compound & case & functional & remark & result \\
\hline
reaction Ru(Me-amd)2(CO)2* → Ru(Me-amd)2(CO)* + CO* on Ru(0001) precovered with 23.9 B per nm² & 1.59 nm² cell, Me-amd: N,N'-dimethylacetamidinate & harmonic transition-state theory on rev-vdW-DF2 & this method missed its lab check on clean surfaces' barriers; the barrier may be too high, as the path starts above the reactants' lowest state; the surface itself rearranges; the search may have missed a lower arrangement of the layer; may be too fast, as any rise to the separated fragments isn't counted & log10 of the reaction probability per gas-surface collision at 300 °C -10.7 \\
reaction Ir(CH2CHCHCH2)(Cp)* → Ir(CH2CHCHCH2)* + (Cp)* on Ir(211) precovered with 7.7 NH per nm² & 1.82 nm² cell & harmonic transition-state theory on optB88-vdW//rev-vdW-DF2 & the same calculation in rev-vdW-DF2 missed its lab check on clean surfaces' barriers; any barrier to entering the layer is left out; may be too fast, as any rise to the separated fragments isn't counted & log10 of the reactive uptake coefficient at 300 °C, excluding site blocking by the layer -1.3 \\
*RhH(CO)₄ → *Rh(CO)₄ + *H over Rh(111) & - & harmonic transition-state theory on RPBE//rev-vdW-DF2 & it probably has a faster way to split & log10 of the reaction probability per gas-surface collision at 300 °C 0.0 \\